Calculated properties

Task: estimate the r2SCAN molecular dynamics result for one impact of a neutral 5 eV Cl atom on Br-passivated 2×1 Si(100) surface with each dimer atom capped by a single Br (perpendicular incidence, target point 0.1 Å from the highest Si, line 0.77 Å from Br lying 2.1 Å above the top and 0.10 Å from Si lying at the top, substrate at 0 K, depth zero at the host's highest atom and negative above it) (remark: one trajectory, not a mean).
Answer: depth of the projectile (at 78.4 fs) -3.74 Å, depth of the projectile (at 98.9 fs) -3.99 Å, depth of the projectile (at 119.8 fs) -4.29 Å, depth of the projectile (at 140.8 fs) -4.60 Å, depth of the projectile (at 182.8 fs) -5.22 Å and depth of the projectile (at 203.8 fs) -5.51 Å

Q: What does r2SCAN molecular dynamics give for one impact of a neutral 25 eV Br atom on a-Si3N4 with F and NH after structural rearrangement (θ_i = 0°, b = 1.77 Å from H at +0.7 Å and 1.30 Å from N at 0 Å relative to the top, T_slab = 0 K, depth positive below the host's top atom and negative above) (remark: one trajectory, not a mean; a learned potential made the glass)?
A: The depth of the projectile (at 1.2 fs) is -3.31 Å, the depth of the projectile (at 9.2 fs) is -2.68 Å, the depth of the projectile (at 17.3 fs) is -2.05 Å, the depth of the projectile (at 25.4 fs) is -1.43 Å, the depth of the projectile (at 35.1 fs) is -0.74 Å and the depth of the projectile (at 46 fs) is -0.12 Å.

Task: estimate the r2SCAN molecular dynamics result for one impact of a neutral 25 eV He atom on bare monoclinic HfO2(-111) slab (incidence along the surface normal, impact parameter 0.80 Å with respect to O at 1.2 Å depth and 1.59 Å with respect to Hf at 1.2 Å depth, surface temperature 0 K, depth counted downward from the top host atom) (remark: one trajectory, not a mean).
Answer: depth of the projectile (at 13.1 fs) 1.54 Å, depth of the projectile (at 15.2 fs) 2.00 Å, depth of the projectile (at 26 fs) 3.47 Å, depth of the projectile (at 41.7 fs) 2.21 Å, depth of the projectile (at 85.3 fs) 1.85 Å and depth of the projectile (at 179.6 fs) 2.78 Å